First-principles data

| Crystal | Symmetry | Method | Voigt–Reuss–Hill shear modulus [GPa] | Young's modulus (Voigt–Reuss–Hill average) [GPa] | Poisson's ratio (Hill) | Polycrystalline longitudinal elastic wave velocity v_l [km s⁻¹] | Polycrystalline transverse sound velocity [km s⁻¹] | θ_D^el [K] |
|---|---|---|---|---|---|---|---|---|
| CsNa2RbSSe | Imm2 | MACE-MPA-0 (machine-learned potential) | 11.04 | 28.28 | 0.281 | 3.321 | 1.834 | 192.3 |